Computed values

1. 4H-SiC, Ti_{Si}–C_{i}, 4H polytype, charge +1, spin 1/2, on the quasi-cubic site of Si, about Cs symmetry, nucleus: Si with 4 C at 1.78 to 1.86 Å, 2.79 Å from the atom with the most spin: HSE06 (remark: this charge is never the stable one) Voronoi spin population of the atom 0.045 electrons, Ns↑ − Ns↓ in the atom's PAW sphere 0.007 electrons, p-orbital spin population in the atom's PAW sphere 0.032 electrons, d contribution to the site's PAW-sphere spin magnetisation 0.006 electrons
2. HfO2 [Pca21], Sc on Hf's site next to Ta on Hf's site, charge -1, spin 1/2, about C1 symmetry, nucleus: Ta with 7 O at 1.98 to 2.33 Å, part of the defect and with the most spin: PBEsol on HSE06 geometries (remark: the electron may be partly the host's own) Voronoi spin population of the atom 0.603 electrons